First-principles data

| Formula | Symmetry | Theory | Result |
|---|---|---|---|
| CaHAt2 | P-1 | r2SCAN+rVV10 | mean Bader basin volume (Ca) 15.2 Å³; mean Bader basin volume (H) 8.0 Å³; mean Bader basin volume (At) 58.3 Å³ |
| LaAcSn₆ | P4/mmm, #123 | r2SCAN | volume 28.6 Å³ per atom |